Calculated properties

| crystal | system | theory | remark | result |
|---|---|---|---|---|
| gaseous PF2Cl | name: chlorodifluorophosphine | binary-encounter-Bethe (BEB) theory on G0W0 levels//ωB97X-D3(BJ) | not checked against measurements | electron-impact ionisation rate coefficient for Maxwellian electrons at kT = 2 eV 8.6e-17 m³/s; electron-impact ionisation rate coefficient for Maxwellian electrons at kT = 3 eV 9.2e-16 m³/s; electron-impact ionisation rate coefficient for Maxwellian electrons at kT = 5 eV 7.5e-15 m³/s; electron-impact ionisation rate coefficient for Maxwellian electrons at kT = 10 eV 4.6e-14 m³/s |
| gaseous SiCl2(thf) | name: dichloro(tetrahydrofuran)silicon | binary-encounter-Bethe (BEB) theory on G0W0 levels//ωB97X-D3(BJ) | not checked against measurements | electron-impact ionisation rate coefficient for Maxwellian electrons at kT = 2 eV 7.5e-16 m³/s; electron-impact ionisation rate coefficient for Maxwellian electrons at kT = 3 eV 5.5e-15 m³/s; electron-impact ionisation rate coefficient for Maxwellian electrons at kT = 5 eV 3.3e-14 m³/s; electron-impact ionisation rate coefficient for Maxwellian electrons at kT = 10 eV 1.7e-13 m³/s |
| gaseous Ag(O2CH) | name: (formato)silver | binary-encounter-Bethe (BEB) theory on Hartree-Fock orbitals with an ωB97M-V threshold | not checked against measurements | electron-impact ionisation rate coefficient for Maxwellian electrons at kT = 2 eV 1.7e-16 m³/s; electron-impact ionisation rate coefficient for Maxwellian electrons at kT = 3 eV 1.4e-15 m³/s; electron-impact ionisation rate coefficient for Maxwellian electrons at kT = 5 eV 1e-14 m³/s |
| gaseous ZrBr3 | name: zirconium tribromide | binary-encounter-Bethe (BEB) theory on G0W0 levels//ωB97X-D3(BJ) | not checked against measurements | electron-impact ionisation rate coefficient for Maxwellian electrons at kT = 2 eV 6.7e-16 m³/s; electron-impact ionisation rate coefficient for Maxwellian electrons at kT = 3 eV 5.2e-15 m³/s; electron-impact ionisation rate coefficient for Maxwellian electrons at kT = 5 eV 3.1e-14 m³/s; electron-impact ionisation rate coefficient for Maxwellian electrons at kT = 10 eV 1.4e-13 m³/s |
| gaseous OsF6 | name: osmium hexafluoride | binary-encounter-Bethe (BEB) theory on G0W0 levels//ωB97X-D3(BJ) | not checked against measurements | electron-impact ionisation rate coefficient for Maxwellian electrons at kT = 2 eV 2.9e-17 m³/s; electron-impact ionisation rate coefficient for Maxwellian electrons at kT = 3 eV 4.8e-16 m³/s; electron-impact ionisation rate coefficient for Maxwellian electrons at kT = 5 eV 5.6e-15 m³/s; electron-impact ionisation rate coefficient for Maxwellian electrons at kT = 10 eV 4.6e-14 m³/s |
| gaseous MgCl(OEt) | name: chloro(ethoxo)magnesium | binary-encounter-Bethe (BEB) theory on G0W0 levels//ωB97X-D3(BJ) | not checked against measurements | electron-impact ionisation rate coefficient for Maxwellian electrons at kT = 2 eV 3.2e-16 m³/s; electron-impact ionisation rate coefficient for Maxwellian electrons at kT = 3 eV 2.8e-15 m³/s; electron-impact ionisation rate coefficient for Maxwellian electrons at kT = 5 eV 1.9e-14 m³/s; electron-impact ionisation rate coefficient for Maxwellian electrons at kT = 10 eV 9.9e-14 m³/s |
| gaseous BCl2(NMe2) | name: dichloro(dimethylamino)borane | binary-encounter-Bethe (BEB) theory on G0W0 levels//ωB97X-D3(BJ) | not checked against measurements | electron-impact ionisation rate coefficient for Maxwellian electrons at kT = 2 eV 3e-16 m³/s; electron-impact ionisation rate coefficient for Maxwellian electrons at kT = 3 eV 2.8e-15 m³/s; electron-impact ionisation rate coefficient for Maxwellian electrons at kT = 5 eV 2e-14 m³/s; electron-impact ionisation rate coefficient for Maxwellian electrons at kT = 10 eV 1.1e-13 m³/s |
| gaseous TaF5(thf) | name: pentafluoro(tetrahydrofuran)tantalum | binary-encounter-Bethe (BEB) theory on G0W0 levels//ωB97X-D3(BJ) | not checked against measurements | electron-impact ionisation rate coefficient for Maxwellian electrons at kT = 2 eV 1.1e-16 m³/s; electron-impact ionisation rate coefficient for Maxwellian electrons at kT = 3 eV 1.5e-15 m³/s; electron-impact ionisation rate coefficient for Maxwellian electrons at kT = 5 eV 1.5e-14 m³/s; electron-impact ionisation rate coefficient for Maxwellian electrons at kT = 10 eV 1.1e-13 m³/s |
| gaseous GaMe(NMe3) | name: methyl(trimethylamine)gallium | binary-encounter-Bethe (BEB) theory on G0W0 levels//ωB97X-D3(BJ) | not checked against measurements | electron-impact ionisation rate coefficient for Maxwellian electrons at kT = 2 eV 1.4e-15 m³/s; electron-impact ionisation rate coefficient for Maxwellian electrons at kT = 3 eV 6.9e-15 m³/s; electron-impact ionisation rate coefficient for Maxwellian electrons at kT = 5 eV 3.3e-14 m³/s; electron-impact ionisation rate coefficient for Maxwellian electrons at kT = 10 eV 1.5e-13 m³/s |
| gaseous MnCl(CO)3 | name: tricarbonylchloromanganese | binary-encounter-Bethe (BEB) theory on G0W0 levels//ωB97X-D3(BJ) | not checked against measurements | electron-impact ionisation rate coefficient for Maxwellian electrons at kT = 2 eV 3.2e-16 m³/s; electron-impact ionisation rate coefficient for Maxwellian electrons at kT = 3 eV 2.5e-15 m³/s; electron-impact ionisation rate coefficient for Maxwellian electrons at kT = 5 eV 1.7e-14 m³/s; electron-impact ionisation rate coefficient for Maxwellian electrons at kT = 10 eV 9.2e-14 m³/s |
| gaseous BHEt2 | name: diethylborane | binary-encounter-Bethe (BEB) theory on G0W0 levels//ωB97X-D3(BJ) | not checked against measurements | electron-impact ionisation rate coefficient for Maxwellian electrons at kT = 2 eV 2.2e-16 m³/s; electron-impact ionisation rate coefficient for Maxwellian electrons at kT = 3 eV 2.3e-15 m³/s; electron-impact ionisation rate coefficient for Maxwellian electrons at kT = 5 eV 1.7e-14 m³/s; electron-impact ionisation rate coefficient for Maxwellian electrons at kT = 10 eV 9.8e-14 m³/s |
| gaseous VS2 | name: vanadium disulfide | binary-encounter-Bethe (BEB) theory on Hartree-Fock orbitals with an ωB97M-V threshold | not checked against measurements; its ionization threshold is unsure | electron-impact ionisation rate coefficient for Maxwellian electrons at kT = 2 eV 6.3e-16 m³/s; electron-impact ionisation rate coefficient for Maxwellian electrons at kT = 3 eV 4.3e-15 m³/s; electron-impact ionisation rate coefficient for Maxwellian electrons at kT = 5 eV 2.3e-14 m³/s; electron-impact ionisation rate coefficient for Maxwellian electrons at kT = 10 eV 1e-13 m³/s |